CoIn2F8 (P21/c, monoclinic) was studied in PBE+U, where its mean atomic volume equals 14.0 Å³/atom.
VOs2Al (Fm-3m) was studied in PBEsol, where its length of lattice vector a equals 5.981 Å, its volumetric mass density equals 14.23 g/cm3 and its mean NN distance equals 2.590 Å.
1T-platinum diselenide (P-3m1, trigonal) ((0001)-plane biaxial strain: -4.5%, cell clamped out of plane) was studied in PBE+D3(BJ), where its lowest zone-center optical phonon frequency (negative if imaginary) equals 167.3 cm^-1.
Within rev-vdW-DF2, NbMoS4 (P-6m2) (+4.5% biaxial strain in the (0001) plane) is found to have an electronic density of states near the Fermi level (within about 0.2 eV) of 0.500 states/eV per atom.
Within PBEsol, Hf3SiO8 (Immm, orthorhombic) (uniaxial strain ε = +0.8% along [010]) is found to have a mean atomic volume of 11.2 Å³/atom.
Within PBEsol, Cs2Au2Br3Cl3 (Fmm2) (remark: doubtful) is found to have a computed lowest direct bandgap of 0.457 eV.
Ca2LaCP (P4mm) (at 6 GPa) was studied in TPSS, where its electronic density of states near the Fermi level (within about 0.2 eV) equals 0.303 states/eV per atom.
MnFeNi2 (Pmmm, orthorhombic) (ε_biax = -1% in the (001) plane) was studied in PET-OMat-S (machine-learned potential) (remark: doubtful: it relaxed to a cell whose proportions differ from the given one's by over 8%), where its mean atomic volume equals 11.6 Å³/atom.